Simulation summary

cubic Ba2GeO6Zr in Fm-3m; hybrid DFT (HSE06); computed band gap 5.7 eV
monoclinic Br4HgSnTl2 in C2/m; DFT-PBEsol (remark: doubtful); hole mass (harmonic mean over directions) 0.444 m_e
rhombohedral LaSbTeY in R3m; optB86b-vdW; computed band gap 0.0 eV
triclinic Al2O3S3Si2 in P1; HLE16; mean electronic relative permittivity 4.540; long-wavelength refractive index (mean over directions) 2.131
tetragonal Na2Se4SiZn in I-42m; PBEsol+D4; elastic constant C13 15.11 GPa; elastic constant C33 101.5 GPa; elastic constant C44 17.09 GPa; Poisson's ratio (Hill average) 0.282
orthorhombic AlF5Mn in Immm, +1.6% (100) biaxial strain; hybrid DFT (HSE06); net moment 0.7 μB/atom
cubic ordered Sn0.5Ge0.5 in F-43m, +3% (001) biaxial strain; DFT (LDA); volume 29 Å³/atom
orthorhombic AgAl6In2Zn in Amm2; PET-MAD-S 1.6 (machine-learned potential); highest zone-centre vibration of the computed cell 371.3 cm⁻¹; energy of mixing from ZnInAl3 and AgInAl3 in the Cm structure -1.492 meV/atom